[DFT (r2SCAN)] cubic Sr6In2O(110) slab (space group Fm-3m, No. 225): r2SCAN molecular adsorption energy of N2 = -2.11 eV
[DFT (r2SCAN)] Li2Y2Zn15 (space group R-3m), (0001) surface: r2SCAN molecular adsorption energy of N2 = -0.46 eV
[DFT (r2SCAN)] orthorhombic SrPtSn(101) slab (space group Pnma, No. 62): r2SCAN molecular adsorption energy of N2 = -0.18 eV
[DFT (r2SCAN)] orthorhombic NbGaGe(131) slab (space group Cmcm, No. 63): r2SCAN molecular adsorption energy of N2 = -0.88 eV
[DFT (r2SCAN)] cubic Fe13Ga3(110) slab (space group Pm-3m, No. 221): r2SCAN molecular adsorption energy of N2 = -1.03 eV
[DFT (r2SCAN)] orthorhombic NaCuIn4(112) slab (space group Cmcm, No. 63): r2SCAN molecular adsorption energy of N2 = -0.14 eV
[DFT (r2SCAN)] orthorhombic LaNiIn4(112) slab (space group Cmcm, No. 63): r2SCAN molecular adsorption energy of N2 = -0.85 eV
[DFT (r2SCAN)] orthorhombic Sc5Sn(010) slab (space group Cmcm, No. 63): r2SCAN molecular adsorption energy of N2 = -4.49 eV
[DFT (r2SCAN)] monoclinic Gd2HfB4(001) slab (space group C2/m, No. 12): r2SCAN molecular adsorption energy of N2 = -1.59 eV
[DFT (r2SCAN)] hexagonal GdMgIn(11-21) slab (space group P-62m, No. 189): r2SCAN molecular adsorption energy of N2 = -1.57 eV
[DFT (r2SCAN)] FeCo6 (space group R-3), (0001) surface: r2SCAN molecular adsorption energy of N2 = -0.35 eV